Computed values

Within r²SCAN+D4, P₄Se₅ in Pna2₁ is found to have a crystal density of 3.31 g/cc and a signed distance to the hull of all other phases (positive above) of 55 meV/atom.

Within r2SCAN, TiNbB2 in Amm2 is found to have a crystal density of 6.13 g/cc, a signed distance to the hull of all other phases (positive above) of -1 meV/atom, a cohesion energy of 6.75 eV/atom and an electronic density of states at the Fermi level N(E_F) of 0.40 per eV per atom.